Calculations on bismuth(III) fluoride(100) surface (space group #63) (film thickness 9.5 Å) with HISS+SOC yield an electron affinity (EA) of 2.66 eV.
Calculations on the (101) surface of samarium cobalt germanide (SmCo2Ge2) (space group #139) (11.0 Å thick layer) with PBEsol yield a magnetic moment of 1.13 μB per atom.
Calculations on the (001) surface of Pb2SeTe (space group I41/amd) (9.4 Å film) with PBEsol yield an electron affinity (EA) of 4.13 eV.
With GAM, we obtain for CuCo<sub>4</sub>(101) surface (space group #87) (film thickness 8.9 Å) a vacuum work function of 3.95 eV.
Calculations on NbCaO<sub>3</sub>(11-20) surface (space group #161) (film thickness 11.1 Å) with BEEF-vdW yield an electronic density of states near the Fermi level (within about 0.2 eV) of 0.373 states/eV per atom.
Calculations on a neutral vacant Fe site (Vac<sub>Fe</sub>) (site 2 of 4) in Fe<sub>8</sub>RuMo<sub>3</sub> (space group #156) (36-atom supercell, elemental reference states) with r2SCAN (remark: doubtful) yield an E<sub>f</sub> of 0.85 eV.
With BEEF-vdW, we obtain for arsenious oxide (space group #5) an average electron effective mass of 1.42 m0.
With LDA, we obtain for TaIrSi (space group Pnma) (remark: doubtful: it includes the strain energy of another functional's geometry) a ΔH<sub>f</sub> of -0.84 eV/atom.
Calculations on PtZr<sub>2</sub>GeSi (space group #12) with r2SCAN+rVV10 yield a volume per atom of 17.3 Å^3/atom.
With HISS, we obtain for BiIn<sub>2</sub>NaI<sub>6</sub> (space group #146) a second-order elastic constant C<sub>13</sub> of 9.66 GPa, a second-order elastic constant C<sub>33</sub> of 12.75 GPa, a second-order elastic constant C<sub>44</sub> of 4.45 GPa and a ν<sub>VRH</sub> of 0.384.
Calculations on Cu<sub>5</sub>Pt<sub>6</sub>As (space group #71) with PBEsol yield an electronic density of states near the Fermi level (within about 0.4 eV) of 0.480 states/eV per atom.
With MACE-MPA-0 (machine-learned potential), we obtain for ZrMg<sub>2</sub>O<sub>4</sub> (space group #12) a volume per atom of 13.5 Å^3/atom.